| crystal | symmetry | system | theory | remark | result |
|---|---|---|---|---|---|
| amorphous HfO2 with a surface fluorine density of 6.7 nm⁻² | - | surface F atom (bonded to Hf; accepting an H bond from N; 1.7 Å below the adsorbate-free surface's top heavy atom) beside intact adsorbed HNMe2, coverage 0.84 per nm² | r²SCAN+rVV10 | one small patch, and a learned potential made the glass; the surface is metastable, as it has a lower form; a bond of the surface opens | bond distance R(F–Hf) 1.96 angstrom; H···A contact length of the accepted hydrogen bond (D = N) 2.08 angstrom |
| bare (110)-oriented GaAs substrate | - | etch step *Ga + *AsH2 + HF(g) → *Ga-F + AsH3(g) (HF turning AsH2 into AsH3; once the site has reacted with 2 HF), 1.35 nm² cell | HSE06-D3(BJ)//r²SCAN+rVV10 | not checked against measurements; a better way to the gas may need less | overall activation barrier including desorption (largest uphill energy difference from any state to a later one) 1.24 eV |
| cubic Y2O3 | Ia-3 | Sb_Y, in its lowest form at each charge | r²SCAN | not checked against measurements | trace of the relaxation volume tensor for q = -2, EF at the VBM 14.3 Å³; defect relaxation volume in charge state -2 at EF = E_CBM 5.6 Å³; lower bound over defect orientations of the formation energy change per unit tensile biaxial strain in the (001) plane, charge -2, Fermi level at VBM -149 meV/%; biaxial strain coefficient of the defect formation energy ((001) plane, tensile positive), highest value over all orientations, charge state -2, Fermi energy at the valence-band edge -116 meV/%; minimum ∂E_form/∂ε over orientations, uniaxial tension along [110] with lateral relaxation, charge state -2, Fermi level at Ev -69 meV/%; max. dE_f/dε over orientations (uniaxial stress ∥ [110], tensile ε > 0, q = -2, EF = E_VBM) -23 meV/% |
| aqueous conversion of [Hf(C2H4NO2)(OH)2(H2O)3]⁺ (pentagonal bipyramidal, singlet, ligand bound by 1 amine N and 1 carboxyl O) to [Hf(C2H5NO2)(OH)3(H2O)2]⁺ (octahedral, singlet, ligand bound by 1 carboxyl O, protonated at amine N) | - | balanced by liquid water; ligand, in any protonation state: glycinate | ωB97M-V/SMD//B3LYP-D4 with no outer waters | not checked against measurements | ΔG°(25 °C) 4.3 kJ mol⁻¹ |
| SiO2 on Si0.75Ge0.25(001) strained to Si | - | Si atom (bonded to 3 Si at 2.32 to 2.36 Å and 1 Ge at 2.39 Å; 3.8 Å from the defect's centre; 7.8 Å into the Si0.75Ge0.25 from the interface) at a Ge vacancy (charge -1; spin moment 1 μB; 7.7 Å into the Si0.75Ge0.25 from the interface) in a stack | PBEsol ΔSCF on HSE06 geometries | atoms' shifts narrowly missed their lab check; one small model of the interface; the alloy is an ordered stand-in; the mean of any spin-split line; the frozen core made Si's shifts 12% too large in test molecules | Si 2p core-level shift relative to the mean binding energy inside defect-free Si0.75Ge0.25 -0.51 eV |
| clean (10-10) facet of AlN | - | ordered monolayer of the phosphonic acid C18H39O3P (R-PO(OH)2 → RPO3H* + H*, R = octadecyl, H* on a surface anion) | optB88-vdW on rev-vdW-DF2 geometries | this kind of calculation missed its lab check; at one density or more, protons moved, so the layer isn't quite the equation's product; at one density or more, the molecules pull a cation off the surface, and may etch it | molecular areal density of lowest energy per molecule (candidates 2.59, 3.24 and 4.32) 3.24 molecules/nm² |
| rutile TiO2 supercell (8 formula units) containing 1 oxygen vacancy and 1 Mg substituting for Ti | - | lowest arrangement found, (110) film clamped to the lattice of SnO2, space group P1, the ideal rutile cell's axes a ≤ b | r²SCAN+rVV10 | not checked against measurements; for one orientation of the dopants; the film keeps a shear from its dopants' order | unit-cell edge length a 4.585 angstrom; cell parameter along the b axis 4.603 angstrom; c 3.201 angstrom |
| additional B atom in a-Ru50Ta50 | - | mean over cells | r²SCAN on a learned potential's geometries | one hop may have a higher saddle; an unconverged hop may be higher; a learned potential made the glass | mean jump distance along the easiest infinite diffusion path 1.6 angstrom |
| interstitial Pt in amorphous Cu50Zr50 | - | relaxed from the largest voids, mean over sites | RPBE on r²SCAN geometries | not checked against measurements; a learned potential made the glass | dissolution energy relative to bulk Pt -1.73 eV |
| amorphous mixed oxide of indium, gallium and zinc in the atomic proportions 1:2:1 | - | O atom (neighbours Ga at 1.85 Å (which has 4 O), Ga at 1.86 Å (4 O), In at 2.16 Å (6 O)), defect-free, quenched sample 7, 1 eV broadening, energy scale calibrated to ZnO's measured peak | r²SCAN with half a core hole | not checked against measurements; a learned potential made the glass | height of the only peak in the O K-edge absorption cross-section 1.26 Mb |
| restructured model of amorphous Si3N4 containing NH2 and NH | - | one impact of a neutral 25 eV Ne atom, incident along the normal, aimed at a point 0.1 Å from the highest Si atom, on a line that passes 0.60 Å from H 0.7 Å above the top and 0.66 Å from N at the top, slab at 0 K, depths below the host's highest atom, negative above it | r²SCAN molecular dynamics | one trajectory, not a mean; a learned potential made the glass | kinetic energy of the substrate at t = 27.4 fs 14.45 eV; kinetic energy of the substrate at t = 36.4 fs 10.75 eV; kinetic energy of the substrate at t = 48.4 fs 7.73 eV; kinetic energy of the substrate at t = 59.7 fs 8.78 eV; kinetic energy of the substrate at t = 70.5 fs 6.18 eV; kinetic energy of the substrate at t = 80.2 fs 7.44 eV |
| pristine tetragonal W2N (001), isostructural with β-Mo2N | - | ordered monolayer of the carboxylic acid C9H18O2 (R-COOH → RCOO* + ½ H2, R = octyl) | r²SCAN+rVV10 on rev-vdW-DF2 geometries | not checked against measurements; the uncoated surface has a lower, rebuilt form; a small difference, which magnifies errors | reaction energy per additional molecule as coverage goes from 3.64 to 5.46 nm⁻² (negative if favourable) -4.1 eV |
| the reaction CH2CH(CH2)O* → CH2CHCH2* + O* on Pt(111) | - | - | rev-vdW-DF2 | not checked against measurements | reaction energy with each species adsorbed separately -0.29 eV |
| LaF3(0001) facet | - | reaction La(NH2)2* + F* + NH3(g) → La(NH2)3* + HF(g) at a top La atom (originally bonded to 9 F), 1.33 nm² cell | RPBE//r²SCAN+rVV10 | not checked against measurements; a state may be metastable | reaction energy ΔE for taking up the ligand 1.85 eV |
| zinc-blende InP | F-43m | In on P's site, charge -1, spin 1/2, about Cs symmetry, nucleus: In with 3 P at 2.54 to 2.56 Å and 1 In at 2.79 Å, 2.79 Å from the atom with the most spin | HSE | the isotropic part lacks core polarization | ¹¹⁵In isotropic hyperfine constant 997 MHz; ¹¹⁵In dipolar hyperfine coupling T (A∥ = A_iso + 2T) 110 MHz |
| MoBr4 on O/Mo(110) at an O precoverage of 10.7 atoms/nm² | - | 1.12 nm² cell | rev-vdW-DF2 | a bond is so stretched that an adsorbate may be little more than its pieces; the layer rearranges into a higher form than its reference, and a lower one may exist; it may split as it lands; the layer has a lower arrangement that the search missed | shortest bond from adsorbate Mo to surface Mo 2.67 angstrom; d(Br_ads–Mo_surf), shortest 2.62 angstrom; length of the longest Mo-Br bond within the adsorbed species 2.91 angstrom |